Simulation summary

* Ga dangling bond (backed by two As and one O) with Si in place of the Ga near the interface of Al2O3 on cation-terminated In0.5Ga0.5As(001), 0.3 Å into the In0.5Ga0.5As from interface 2, the lower cation-terminated (001) face of In0.5Ga0.5As against Al2O3: HISS (remark: one site in one model; the same calculation in HSE06 missed its lab check) (+2/+1) charge transition level above the VBM of In0.5Ga0.5As 0.32 eV